Calculated properties

an isolated neutral Sr–Ta atom pair (lowest state found, head-on (180° c.m. scattering), c.m. energies) was studied in scalar-relativistic ωB97M-V (remark: not checked against measurements), where its minimum approach distance at an energy of 300 eV equals 0.939 angstrom, its minimum approach distance at an energy of 1000 eV equals 0.692 angstrom and its minimum approach distance at an energy of 3000 eV equals 0.511 angstrom.